DFT results

Within PET-OMAD-S (machine-learned potential), lead cadmium tin sulfide (PbCdSnS3) (P3m1) is found to have a formation energy of -0.52 eV/atom.
CaZn3O4 (Pm-3m) was studied in rigid-ion Morse (force field), where its VRH shear modulus G equals 89.80 GPa, its Young's modulus E in the Hill approximation equals 224.7 GPa, its maximum zone-centre phonon frequency ω_max of the modelled cell equals 791.1 1/cm, its νH equals 0.251, its longitudinal sound speed in the polycrystalline material equals 6.782 km/s and its transverse elastic wave velocity in the polycrystal equals 3.911 km/s.
Within PBEsol, indium gallium aluminum antimonide (InGa3AlSb5) (R3m) is found to have a formation energy of -0.09 eV/atom.
Within PBEsol, Cu2Ni2AgAuIn4 (Cm) is found to have a mass density of 9.800 g/cm3, a mean NN distance of 2.563 Å, a unit-cell parameter a of 12.90 Å, a b of 4.335 Å, a cell parameter along the c axis of 7.517 Å and a ∠(a, c) of the conventional cell of 125.6 °.
Within PET-OMat-S (machine-learned potential), Y3Sb2Te (P-3m1) is found to have a VRH shear modulus G of 31.84 GPa, a Young's modulus E in the Hill approximation of 81.15 GPa, an elastic tensor component C11 of 101.5 GPa, an elastic tensor component C12 of 32.77 GPa, an elastic tensor component C13 of 46.66 GPa and an elastic tensor component C33 of 84.76 GPa.
SrCu intermetallic (Cmcm) was studied in r2SCAN, where its volume per atom equals 28.3 Å³/atom.
Within GFN1-xTB (tight binding), indium aluminum phosphide (In2Al3P5) (I-4m2) is found to have an elastic tensor component C44 of 36.22 GPa, a νH of 0.315, a Vickers hardness (empirical model) of 4.401 GPa, a longitudinal sound speed in the polycrystalline material of 5.713 km/s, a transverse elastic wave velocity in the polycrystal of 2.967 km/s and a Debye temperature ΘD from the average sound velocity of 345.9 K.
Within HSE06, Ga3Al2As4Sb (R3m) is found to have a calculated bandgap of 0.68 eV.
Within PBEsol, rubidium cadmium hydride (Rb3CdH5) (I4/mcm) is found to have a lowest q = 0 optical phonon frequency ν_opt (minus sign if imaginary) of 37.47 1/cm, a mean high-frequency relative permittivity of 3.236, a long-wavelength index of refraction (isotropic average) of 1.799 and an extraordinary minus ordinary refractive index of 0.028.
Within r2SCAN, barium manganese tungsten oxide (BaMnWO6) (P312) (-1% uniaxial strain along [11-20]) is found to have a magnetization M of 0.33 μB per atom.
Within r2SCAN, potassium mercury tin selenide (K2HgSnSe4) (I-42m) (+3% biaxial strain in the (001) plane) is found to have a lowest q = 0 optical phonon frequency ν_opt (minus sign if imaginary) of 34.57 1/cm.
Within GLLB-SC, yttrium gallium fluoride (YGaF6) (Fm-3m) (-1% biaxial strain in the (001) plane) is found to have a calculated bandgap of 12.12 eV.
Within PBEsol, magnesium cadmium tin telluride (Mg2CdSn2Te5) (R3m) is found to have a formation energy of -0.38 eV/atom.
GeBiTe2Se (C2) (-1% biaxial strain in the (001) plane) was studied in r2SCAN+D3(BJ), where its energy difference ΔE with respect to the unstrained lattice equals 1.539 meV atom⁻¹ and its average in-plane stress (σxx + σyy)/2 (tensile > 0) equals -0.768 GPa.
scandium tantalate (I-4m2) was studied in HSE06, where its calculated bandgap equals 4.31 eV.
PdGaSn (F-43m) was studied in HSE06, where its volume per atom equals 20.0 Å³/atom.
akimotoite (magnesium metasilicate) (R-3) (+4.5% uniaxial strain along [0001], other dimensions held) was studied in PET-OMAD-S (machine-learned potential), where its energy difference ΔE with respect to the unstrained lattice equals 17.88 meV atom⁻¹ and its uniaxial stress σ (positive in tension) equals 13.67 GPa.
HgHf2Ti intermetallic (P4/mmm) was studied in mBEEF, where its mean carrier speed at the Fermi energy equals 2.788 10⁵ m/s.
Within LDA, BaSrMg4Au2Ag2 (Amm2) is found to have a formation energy of -0.43 eV/atom.
Within PBEsol, KGeO6I (P312) is found to have an εs of 7.5.
Y2CN2O2 (P-3m1) (+1.5% biaxial strain in the (0001) plane) was studied in LDA, where its calculated direct gap Eg,dir equals 3.605 eV.
Within WC, MgYCuZn intermetallic (F-43m) (on the lattice of MgScCuZn) is found to have a calculated bandgap of 0.00 eV.
Within GAM, Ga2AsSb (P3m1) is found to have a lowest q = 0 optical phonon frequency ν_opt (minus sign if imaginary) of 44.47 1/cm.
Li4SrBi2 intermetallic (R-3m) was studied in PBEsol, where its mass density equals 5.316 g/cm3, its mean NN distance equals 2.899 Å, its unit-cell parameter a equals 4.770 Å, its cell parameter along the c axis equals 25.36 Å and its average of the 7 shortest interatomic distances from the Bi site equals 2.911 Å.